First-principles data

ScAgZn2 (110) surface in F-43m, cubic, film thickness 4.5 Å
functional: DFT (PBEsol)
remark: doubtful
density of electronic states g(E) within roughly 0.2 eV on either side of the Fermi level: 0.572 states/eV per atom

YRh2B2C (100) surface in I4/mmm, tetragonal, film thickness 3.7 Å
functional: HSEsol
density of electronic states g(E) within roughly 0.2 eV on either side of the Fermi level: 0.247 states/eV per atom

MgSc2In (110) surface in Pmmm, orthorhombic, film thickness 10.3 Å
functional: SG4
density of electronic states g(E) within roughly 0.2 eV on either side of the Fermi level: 1.326 states/eV per atom

ordered Sr0.5Ca0.5Ag (110) surface in P4/mmm, tetragonal, film thickness 8.0 Å
functional: DFT (r2SCAN)
remark: doubtful
density of electronic states g(E) within roughly 0.2 eV on either side of the Fermi level: 0.793 states/eV per atom

Pd2ZnIn2, slab cut parallel to the (100) plane, thickness ≈ 10 Å, indices referred to the ordered cell
functional: DFT (PBEsol)
density of electronic states g(E) within roughly 0.2 eV on either side of the Fermi level: 0.436 states/eV per atom

FeSi2 in Fm-3m, (110) surface, 3.8 Å film
functional: DFT (LDA)
density of electronic states g(E) within roughly 0.2 eV on either side of the Fermi level: 0.547 states/eV per atom

Pt4NiCu5, slab cut parallel to the (100) plane, about 13 Å thick, orientation given in the ordered crystal's axes, with silver in place of the outermost copper
functional: BLYP
density of electronic states g(E) within roughly 0.2 eV on either side of the Fermi level: 0.753 states/eV per atom
spin polarization near the Fermi level: -24.96 %
highest spin moment of any atom: 0.643 Bohr magnetons

MoNiCu2 (110) surface in P4mm, tetragonal, film thickness 7.3 Å
functional: DFT (PBEsol)
density of electronic states g(E) within roughly 0.2 eV on either side of the Fermi level: 0.707 states/eV per atom

BaZrIr in P4/nmm
functional: hybrid DFT (HSE06)
density of electronic states g(E) within roughly 0.2 eV on either side of the Fermi level: 0.791 states/eV per atom

SrAu6Ge (11-20) surface in R-3m, rhombohedral, film thickness 17.1 Å
functional: DFT (LDA)
density of electronic states g(E) within roughly 0.2 eV on either side of the Fermi level: 0.288 states/eV per atom

ReFeP, slab cut parallel to the (010) plane, t ≈ 8 Å, outermost Fe atoms replaced with Ru
functional: DFT (r2SCAN)
density of electronic states g(E) within roughly 0.2 eV on either side of the Fermi level: 0.785 states/eV per atom

YZr4N4 (001) surface in I4/m, tetragonal, film thickness 4.5 Å
functional: HISS
density of electronic states g(E) within roughly 0.2 eV on either side of the Fermi level: 0.328 states/eV per atom